Simulation summary

formula; space group; system; functional; remark; result
InMoO4; P-3m1; (10-12) surface, ending in O over O; r²SCAN+U; -; calculated energy gap at the surface 3.42 eV
Sr4Te3Se; P2/c; (010) surface, ending in Sr2TeSe over Sr2Te2, from the bulk band edges; HSE06; -; electron affinity (EA) 2.25 eV
zinc-blende Si0.5Ge0.5; -; (V_Ge + Sn_Ge) complex, ordered alloy structure; r2SCAN; "Sn_Ge–v_Ge(-1) can rearrange into a lower defect; Sn_Ge–v_Ge(-2) can rearrange into a lower defect"; transition level ε(-1/-2) measured from the VBM 0.76 eV
MgSnSb2; I-42d; interstitial H; r²SCAN+rVV10 with HSE06 band edges; further charges may be stable; "transition level ε(+1/-1) measured from the VBM 0.64 eV; transition level ε(+1/-1) measured down from the CBM 0.39 eV"
lithium hexachloroniobate; R-3; point defect V_Cl; r²SCAN+rVV10 with HSE06 band edges; "further charges may be stable; The perfect crystal gains by a distortion that a defect or a carrier set off in another calculation, so it is probably unstable at 0 K, and these numbers are for the undistorted form"; spectral width of the emission at T = 300 K (h⁺ capture, initial q = 0) 0.43 eV
ordered MoSe0.5S1.5; P3m1; point defect N_Se; r²SCAN+rVV10 with HSE06 band edges; -; "no. of unpaired electrons for defect charge 0 1; no. of unpaired electrons for defect charge -1 0.00"
wurtzite cadmium selenide; -; point defect Se_Cd; HSE06; -; emission FWHM at 300 K for electron capture in charge state +1 0.41 eV
Li16Ta2ON8; R-3; (0001) face, 3 Li termination above 3 N; r2SCAN; -; Li surface-atom displacement along the outward normal, referenced to the slab center -0.07 Å
germanium difluoride; Pnma; (211) face, half a plane of F termination above F; r²SCAN+rVV10; -; "occupied surface-state level above the bulk VBM 0.10 eV; tensile surface stress τ averaged over in-plane directions 0.1 N/m"
wurtz-stannite Cu2HgSiS4; -; point defect P_Si, defect formation energy minimized over growth conditions; r²SCAN with HSE06 band edges; further charges may be stable; energy of defect formation with the Fermi level at the gap centre 0.52 eV
TmOI; P4/nmm; O vacancy; r²SCAN+rVV10 with HSE06 band edges; further charges may be stable; "no. of unpaired electrons for defect charge +2 0.00; no. of unpaired electrons for defect charge +1 1; no. of unpaired electrons for defect charge 0 0.00"
alumina; Pbcn; point defect V_O, 4c position, (x, y, z) = (0, 0.95, 0.25), growth chemical potentials minimizing the defect's E_form; r²SCAN with HSE06 band edges; further charges may be stable; energy of defect formation with the Fermi level at the gap centre 0.81 eV